Calculated properties

At the ωB97X-D3(BJ) level, the transition state of the gas-phase protolysis PtF6 + (CH3)2NNH2 → Pt(CH3N(CH3)NH)F5 + HF (singlet path, step 2 of 2) shows a Pt-F distance (bond that the reaction breaks) of 2.88 Å, a Pt-F Mayer bond order (bond that the reaction breaks) of 0.10, a H-N distance (bond that the reaction breaks) of 3.43 Å, a H-N Mayer bond order (bond that the reaction breaks) of 0.00, a Pt-N distance (bond that the reaction forms) of 3.35 Å and a Pt-N Mayer bond order (bond that the reaction forms) of 0.03.